DFT results

Crystal  Symmetry  Case  Theory  Remark  Energy relative to the P3m1 order with 17% unlike pairs [meV/atom]
Ga2AlSb3  P3m1  P3m1 order with 33% unlike pairs  PBE+D4  doubtful: the cell isn't fully relaxed  0.893
MgZnO2  P3m1  P3m1 order with 33% unlike pairs  GGA-PBEsol  -  -3.959
magnesium zinc oxide MgZn$_{2}$O$_{3}$  #186  -  GGA-PBE  -  -2.176
gallium aluminum arsenide Ga$_{2}$AlAs$_{3}$  #156  P3m1 configuration, 33% heteroatomic pairs  PW91  doubtful: it includes the strain energy of another functional's geometry  0.735
In4Se3S  P3m1  P3m1 order with 0% unlike pairs  LAK  doubtful: it includes the strain energy of another functional's geometry  0.193
ordered Sn$_{0.25}$Si$_{0.25}$Ge$_{0.5}$  #160  -  GGA-PBE  -  1.235
gallium aluminum nitride GaAl$_{2}$N$_{3}$  #186  -  DFT-LDA  -  1.083
ordered GaP$_{0.5}$As$_{0.5}$  #156  P3m1 configuration, 33% heteroatomic pairs  GGA-PBEsol  -  0.083
Ga2AlN3  P63mc  -  GGA-PBE  -  0.872
CuPt-ordered In2PAs  R3m  -  PBEsol+D3  doubtful: it includes the strain energy of another functional's geometry  0.616
CuPt-ordered InAlP2  R3m  -  PBEsol+SOC  doubtful: it includes the strain energy of another functional's geometry  -3.898
ordered Ga$_{0.5}$Al$_{0.5}$As  #156  P3m1 configuration, 33% heteroatomic pairs  GGA-PBEsol  -  1.009